Computed values

| Formula | System | Method | Remark | ¹⁷O QCC (C_Q) [MHz] |
|---|---|---|---|---|
| InGaZnO4 (amorphous, quench rate = 270 K/ps) | O atom (bonded to 2 In, 1 Ga and 1 Zn at 1.94 to 2.23 Å), defect-free quenched configuration #3 | LAK on r2SCAN geometries | such values missed their lab check; a learned potential made the glass | 3.39 |
| a-InZnO (In:Zn = 1:2) | O atom (bonded to 1 In and 3 Zn; 2.66 Å from the defect) at an O vacancy holding two H (charge 0; as two H on metals; the missing O was bonded to 2 In and 2 Zn; nearest metals Zn at 1.9 Å, In at 2.1 Å, In at 2.2 Å, Zn at 3.0 Å and Zn at 3.3 Å) | HSE06 on r2SCAN geometries | such values missed their lab check; a learned potential made the glass | 1.59 |
| a-InGaO (In:Ga = 1:1) | O atom (bonded to 3 In at 2.04 to 2.10 Å), defect-free quenched configuration #1 | HSE06 on r2SCAN geometries | such values missed their lab check; a learned potential made the glass | 5.47 |
| amorphous In-Ga-Zn oxide (In:Ga:Zn = 1:1:2) | O atom (bonded to 1 In, 1 Ga and 1 Zn; 2.58 Å from the defect) at an O vacancy holding one H (charge -1; as H on metal; the missing O was bonded to 1 Ga and 2 Zn; nearest metals Zn at 1.6 Å, Zn at 1.9 Å, Ga at 2.0 Å, Zn at 2.9 Å and Ga at 3.3 Å) | HSE06 on r2SCAN geometries | such values missed their lab check; a learned potential made the glass; it may ionize in a larger cell; metals trap two of the electrons, and in HSE06 such forms are almost never as stable as charge +1 | 5.33 |